DFT results

Compound	Space group	System	Method	Remark	Result
ordered Hf0.25Ti0.75	P63/mmc	(20-21) slab	DFT (r2SCAN)	-	adsorption energy of Cl by r2SCAN -3.083 eV
TiPd5Ge	P4/mmm	(1 1 2) slab	DFT (r2SCAN)	-	surface energy 1.52 J/m2
Sr19Ga9N9	C2/m	-	hybrid DFT (HSE06)	-	calculated band gap 0.00 eV
TmMnGe	Pnma	(2 0 1) slab	DFT (r2SCAN)	-	surface energy 1.51 J/m2
Y2TiN	Immm	(0 0 1) slab	DFT (r2SCAN)	-	work function 2.81 eV
Zr6Ni16Ge7	Fm-3m	(110) surface	RPBE	-	adsorption energy of O by RPBE -2.49 eV; adsorption energy of CO by RPBE -1.81 eV; adsorption energy of O less that of CO by RPBE -0.67 eV
Bi2MgSnO6	R3	-	r2SCAN+rVV10	-	magnetic moment 0.00 μB/atom
NiAs2O4	P42/mbc	element: Ni	PBEsol+U+V (U and V by linear response)	-	largest moment of an atom by PBEsol+U+V 1.70 μB
Cu9Al27As18TeSe17	Pmm2	(0 0 1) slab	DFT (r2SCAN)	may be polar	surface energy 0.50 J/m2
NdAgSn	P63mc	(10-13) slab	r2SCAN+rVV10	-	surface energy 1.28 J/m2
ZnBeGe2N4	I-4	(110) surface	band alignment in G0W0 (on r2SCAN's bands)	from the mean of two faces 0.6 eV apart	ionisation energy by G0W0 at the most stable face 7.43 eV
Sc3Sb2Se	Immm	-	DFT (r2SCAN)	-	bulk modulus 74 GPa